Compound, Case, Method, Remark, Result
surface-bound CH3Br on silicon-terminated Mo5Si3(110), -, r2SCAN+rVV10//rev-vdW-DF2, the same calculation in rev-vdW-DF2 missed its lab check on binding energies, "harmonic ΔG_ads at 200 °C, 10 Pa 0.44 eV; harmonic ΔG_ads at 300 °C, 10 Pa 0.66 eV; harmonic ΔG_ads at 400 °C, 10 Pa 0.88 eV"
GaN, "scandium-on-gallium substitution next to a lithium-on-gallium substitution (Sc_Ga–Li_Ga), charge 0, spin 1, about Cs symmetry, nucleus: N with 2 Ga at 1.89 Å, 1 Li at 1.94 Å and 1 Sc at 2.02 Å, 3.29 Å from the atom with the most spin", DFT-HSE06, -, ¹⁴N A-tensor eigenvalue of smallest magnitude 1.25 MHz; ¹⁴N HFC principal value A_ii (second largest in magnitude) 2.19 MHz; ¹⁴N HFC tensor principal value of greatest magnitude 8.16 MHz; core-polarization contribution to the ¹⁴N isotropic hyperfine coupling constant -2.58 MHz